DFT results

We ran vdW-DF-cx on MoVTe₄ (#187) and found that its magnetic moment is 0.2 μB per atom.
We ran B3LYP on inverse perovskite Ba3PbO (Pm-3m) and found that its calculated energy gap is 0.5 eV.
When SrAlSiH (#156) (same cell size and shape as SrAlGeH) is calculated with PET-OMAD-S (machine-learned potential), the B0 is 48 GPa.
We ran LDA on MnCoPdNi (#47) (remark: doubtful) and found that its average electron speed at the Fermi level is 2.208 10⁵ m/s.